Calculated properties

With scalar-relativistic LDA, we obtain for an isolated Ca⁰–Xe⁰ atom pair (lowest-energy state found, with respect to the isolated atoms) (remark: not checked against measurements) an E$_{int}$ at R = 1.2 Å of 92.79 eV, an E$_{int}$ at R = 1.3 Å of 66.16 eV, an E$_{int}$ at R = 1.4 Å of 48.05 eV, an E$_{int}$ at R = 1.5 Å of 34.58 eV, an E$_{int}$ at R = 1.6 Å of 24.83 eV and an E$_{int}$ at R = 1.8 Å of 12.84 eV.
With scalar-relativistic Hartree-Fock, we obtain for an isolated pair of neutral Mg and Cr atoms (lowest electronic state found, relative to the separate atoms) (remark: not checked against measurements) an E$_{int}$ at R = 1.6 Å of 7.801 eV, an E$_{int}$ at R = 1.8 Å of 4.463 eV, an E$_{int}$ at R = 2 Å of 2.583 eV, an E$_{int}$ at R = 2.2 Å of 1.464 eV, an E$_{int}$ at R = 2.4 Å of 0.796 eV and an E$_{int}$ at R = 2.6 Å of 0.409 eV.
With scalar-relativistic LDA, we obtain for an isolated pair of neutral C and F atoms (lowest electronic state found, relative to the separate atoms) (remark: not checked against measurements) an E$_{int}$ at R = 0.05 Å of 11170.9 eV, an E$_{int}$ at R = 0.07 Å of 7150.1 eV, an E$_{int}$ at R = 0.1 Å of 4283.0 eV, an E$_{int}$ at R = 0.125 Å of 3013.4 eV, an E$_{int}$ at R = 0.15 Å of 2210.4 eV and an E$_{int}$ at R = 0.2 Å of 1298.5 eV.
With scalar-relativistic PBE0, we obtain for an isolated Cu⁰–Sb⁰ atom pair (lowest-energy state found, with respect to the isolated atoms) (remark: not checked against measurements) an E$_{int}$ at R = 0.7 Å of 681.6 eV, an E$_{int}$ at R = 0.8 Å of 418.3 eV, an E$_{int}$ at R = 0.9 Å of 262.1 eV, an E$_{int}$ at R = 1 Å of 162.2 eV, an E$_{int}$ at R = 1.1 Å of 100.2 eV and an E$_{int}$ at R = 1.2 Å of 62.55 eV.
Calculations on an isolated Be⁰–Pd⁰ atom pair (lowest-energy state found, with respect to the isolated atoms) with scalar-relativistic CCSD(T) (remark: not checked against measurements) yield an E$_{int}$ at R = 0.9 Å of 49.04 eV, an E$_{int}$ at R = 1 Å of 28.50 eV, an E$_{int}$ at R = 1.1 Å of 16.25 eV, an E$_{int}$ at R = 1.2 Å of 8.852 eV, an E$_{int}$ at R = 1.3 Å of 4.311 eV and an E$_{int}$ at R = 1.4 Å of 1.492 eV.
With scalar-relativistic Hartree-Fock, we obtain for an isolated Ne⁰–V⁰ atom pair (lowest-energy state found, with respect to the isolated atoms) (remark: not checked against measurements) an E$_{int}$ at R = 0.9 Å of 72.53 eV, an E$_{int}$ at R = 1 Å of 49.67 eV, an E$_{int}$ at R = 1.1 Å of 32.89 eV, an E$_{int}$ at R = 1.2 Å of 21.40 eV, an E$_{int}$ at R = 1.3 Å of 13.87 eV and an E$_{int}$ at R = 1.4 Å of 8.873 eV.
With scalar-relativistic Hartree-Fock, we obtain for an isolated Ge⁰–Se⁰ atom pair (lowest-energy state found, with respect to the isolated atoms) (remark: not checked against measurements) an E$_{int}$ at R = 1.2 Å of 48.30 eV, an E$_{int}$ at R = 1.3 Å of 30.59 eV, an E$_{int}$ at R = 1.4 Å of 18.62 eV, an E$_{int}$ at R = 1.5 Å of 10.53 eV, an E$_{int}$ at R = 1.6 Å of 5.131 eV and an E$_{int}$ at R = 1.8 Å of -0.584 eV.
Calculations on an isolated Ar⁰–Re⁰ atom pair (lowest-energy state found, with respect to the isolated atoms) with scalar-relativistic r2SCAN (remark: not checked against measurements) yield an E$_{int}$ at R = 0.3 Å of 7811.7 eV, an E$_{int}$ at R = 0.35 Å of 5225.8 eV, an E$_{int}$ at R = 0.4 Å of 3607.9 eV, an E$_{int}$ at R = 0.45 Å of 2537.1 eV, an E$_{int}$ at R = 0.5 Å of 1822.9 eV and an E$_{int}$ at R = 0.6 Å of 1009.0 eV.